When an O atom (bonded to 2 In, 1 Ga and 1 Zn; 2.78 Å from the defect) at an O vacancy holding one H (charge +1; as H on metal; the missing O was bonded to 1 In, 1 Ga and 1 Zn; nearest metals Zn at 1.9 Å, In at 2.2 Å, In at 3.0 Å, Zn at 3.1 Å and Zn at 3.1 Å) in amorphous mixed oxide of indium, gallium and zinc in the atomic proportions 2:1:3 is calculated with LAK on r²SCAN geometries (remark: such values missed their lab check; a learned potential made the glass; includes a lasting rearrangement of the glass; the sign means little, as η is near 1), the ¹⁷O NMR quadrupolar coupling parameter C_Q is -1.71 MHz.
When an O atom (bonded to 2 Ga and 1 Zn at 1.83 to 1.99 Å) (the higher in coupling of 2 such) in amorphous gallium-zinc oxide (2:1 Ga:Zn) (defect-free quenched configuration #4) is calculated with r²SCAN with semicore states (remark: such values missed their lab check; a learned potential made the glass), the ¹⁷O NMR quadrupolar coupling parameter C_Q is 5.60 MHz.
We ran DFT-r2SCAN on an O atom (bonded to 2 In and 1 Ga; 3.83 Å from the defect) at an O vacancy with one H 2.1 Å away (charge -1; as H on metal; the missing O was bonded to 1 In and 2 Ga; the metals nearest to the vacant site are Ga at 1.6 Å, Ga at 1.6 Å, In at 2.3 Å, Ga at 3.5 Å and Ga at 3.8 Å) in amorphous mixed oxide of indium, gallium and zinc in the atomic proportions 2:3:1 (remark: such values missed their lab check; a learned potential made the glass; metals trap two of the electrons, and in HSE06 such forms are almost never as stable as charge +1) and found that its ¹⁷O NMR quadrupolar coupling parameter C_Q is 4.92 MHz and its η (EFG) is 0.45.
We ran DFT-r2SCAN on an O atom (bonded to 2 Ga and 1 Zn; 3.83 Å from the defect) at an O vacancy with one H 3.9 Å away (charge -1; as H on metal; the missing O was bonded to 1 Ga and 3 Zn; the metals nearest to the vacant site are Ga at 1.6 Å, Zn at 1.6 Å, Ga at 2.0 Å, Ga at 3.2 Å and Ga at 3.3 Å) in amorphous mixed oxide of indium, gallium and zinc in the atomic proportions 1:3:2 (remark: such values missed their lab check; a learned potential made the glass; it may ionize in a larger cell; metals trap two of the electrons, and in HSE06 such forms are almost never as stable as charge +1) and found that its ¹⁷O NMR quadrupolar coupling parameter C_Q is 4.86 MHz and its η (EFG) is 0.70.
We ran DFT-r2SCAN on an O atom (bonded to 4 Zn; 2.92 Å from the defect) at interstitial H (charge -1; as a hydroxyl; nearest metals Zn at 2.3 Å, Zn at 2.4 Å, Ga at 2.6 Å, Zn at 2.9 Å and Ga at 2.9 Å) in amorphous Ga-Zn oxide (Ga:Zn = 1:1) (remark: such values missed their lab check; a learned potential made the glass; metals trap two of the electrons; includes a lasting rearrangement of the glass) and found that its ¹⁷O NMR quadrupolar coupling parameter C_Q is -1.62 MHz and its η (EFG) is 0.47.
We ran HSE06 on r²SCAN geometries on an O atom (bonded to 2 Ga and 2 Zn; 3.90 Å from the defect) at an O vacancy (charge 0; the missing O was bonded to 3 Ga; nearest metals Ga at 1.3 Å, Ga at 1.4 Å, Ga at 3.0 Å, Ga at 3.2 Å and Ga at 3.5 Å) in amorphous gallium-zinc oxide (5:1 Ga:Zn) (remark: such values missed their lab check; a learned potential made the glass; includes a lasting rearrangement of the glass) and found that its ¹⁷O NMR quadrupolar coupling parameter C_Q is 4.57 MHz.
We ran LAK on r²SCAN geometries on an O atom (bonded to 2 In and 1 Ga at 1.79 to 2.13 Å) in amorphous indium-gallium oxide (2:1 In:Ga) (defect-free quenched configuration #3) (remark: such values missed their lab check; a learned potential made the glass) and found that its ¹⁷O NMR quadrupolar coupling parameter C_Q is 4.73 MHz.
We ran LAK on r²SCAN geometries on an O atom (bonded to 2 In and 1 Ga; 2.84 Å from the defect) at an O vacancy holding two H (charge 0; as two H on metals; the missing O was bonded to 2 In and 1 Ga; nearest metals Ga at 2.0 Å, In at 2.0 Å, In at 2.2 Å, Ga at 3.2 Å and Ga at 3.4 Å) in amorphous mixed oxide of indium, gallium and zinc in the atomic proportions 3:2:1 (remark: such values missed their lab check; a learned potential made the glass) and found that its ¹⁷O NMR quadrupolar coupling parameter C_Q is 4.38 MHz.